Simulation summary

atomic H coadsorbed with acetylacetonate on Ru(101̄5) (acac preadsorbed at 2.4 per nm²), 1.69 nm² cell, acac: acetylacetonate; r2SCAN+rVV10//rev-vdW-DF2 (remark: the same calculation in rev-vdW-DF2 missed its lab check on clean surfaces); formation energy with H₂(g) as the reference state -0.62 eV
interstitial C near the interface of SiO2 on the polar faces of 4H-SiC (model 3), 0.6 Å into the amorphous SiO2 from interface 2, the C face, (000-1), of 4H-SiC against SiO2, bonded to 1 C + 1 O at charge +2, bonded to 1 C + 1 H + 1 O + 1 Si at charge -2, Fermi level at the VBM of 4H-SiC, against graphite; r2SCAN (remark: one site in one model; includes a wider rearrangement of the stack; not checked against measurements); defect formation energy E_f for q = +2 1.25 eV; defect formation energy E_f for q = +1 1.77 eV; defect formation energy E_f for q = 0 1.84 eV
Cu(CH3CH(CH3)NC(CH3)NC(CH3)CH3) adsorbed on Al/Cu-terminated θ-CuAl2(101); r2SCAN+rVV10//rev-vdW-DF2 (remark: the same calculation in rev-vdW-DF2 missed its lab check); E_f (vs. Cu(s), CH₄(g), NH₃(g), H₂(g)) 6.77 eV
cyclo[C(CH2CH2)CHCHCHCH] adsorbed on Al/Ru-terminated RuAl(110); RPBE//rev-vdW-DF2 (remark: the same calculation in rev-vdW-DF2 missed its lab check); formation energy referenced to gas-phase CH₄ and H₂ 8.20 eV
interstitial O in amorphous In-Ga-Zn oxide (In:Ga:Zn = 10:1:1), at a site where it rests at charge 0 as a peroxide ion, with O bonded to In at 2.17 Å, In at 2.21 Å, and O bonded to In at 2.16 Å, In at 2.24 Å, Fermi level at the conduction band minimum, against ½O2; r2SCAN (remark: a learned potential made the glass; not checked against measurements, and a related check on crystals missed; one site in one model); E^f (q = -2) 0.07 eV
Ga_As near the Al₂O₃/cation-terminated In₀.₅Ga₀.₅As(001) interface, 0.7 Å into the In0.5Ga0.5As from interface 2, the lower cation-terminated (001) face of In0.5Ga0.5As against Al2O3, at a site bonded to 2 Ga + 2 In, Fermi level at the VBM of In0.5Ga0.5As, against α-Ga and grey As; HSE06 (remark: one site in one model; includes a wider rearrangement of the stack; the defect moves or rebonds away from this site; not converged with the cell's size; a hybrid's energy for a metal is a doubtful reference; not checked against measurements); defect formation energy E_f for q = +2 0.30 eV; defect formation energy E_f for q = +1 0.94 eV
atomic H adsorbed on Al-terminated γ-TiAl(110) precovered with 10.2 CH3 per nm², surface cell area 1.37 nm²; RPBE//rev-vdW-DF2 (remark: the same calculation in rev-vdW-DF2 missed its lab check on clean surfaces; the surface itself rearranges; the layer rearranges into a lower form than its reference; may include a further rebuilding of the surface); formation energy with H₂(g) as the reference state -0.57 eV; adsorption energy difference from the bare surface (positive if weaker) -0.16 eV
adsorbed CHCH₂CO on Ir(100); rev-vdW-DF2 (remark: this method missed its lab check); formation energy taking CH₄(g), H₂O(g) and H₂(g) as reference states 2.48 eV
SiH₂CH₃ adsorbate on the Ni/Si-terminated NiSi(111) surface carrying 1.9 C2H5C5H4 per nm², surface cell area 1.54 nm²; r2SCAN+rVV10//rev-vdW-DF2 (remark: the same calculation in rev-vdW-DF2 missed its lab check on clean surfaces); formation energy taking CH₄(g), SiH₄(g) and H₂(g) as reference states -0.75 eV
Al(Me-amd) adsorbed on Al-terminated Ni2Al3(10-11), Me-amd: N,N'-dimethylacetamidinate; r2SCAN+rVV10//rev-vdW-DF2 (remark: the same calculation in rev-vdW-DF2 missed its lab check); E_f (vs. Al(s), CH₄(g), NH₃(g), H₂(g)) 2.78 eV
oxygen interstitial close to the amorphous Al₂O₃/amorphous InGaZn₄O₇ interface, 1.4 Å into the amorphous Al2O3 from interface 2, bonded to 2 Al + 1 In at charge +1, bonded to 2 Al + 1 In at charge -2, Fermi level at the VBM of amorphous InGaZn4O7, against O2 molecules; HSE06 (remark: one site in one model; the defect moves or rebonds away from this site; not checked against measurements); defect formation energy E_f for q = -2 4.21 eV
near-interfacial K_i defect in the SiO₂-on-Si(001) structure (model #2), 0.4 Å into the amorphous SiO2 from interface 1, bonded to 6 O at charge +1, Fermi level at the VBM of Si, against bcc K; HSE06 (remark: one site in one model; a hybrid's energy for a metal is a doubtful reference; not checked against measurements); defect formation energy E_f for q = +1 -2.04 eV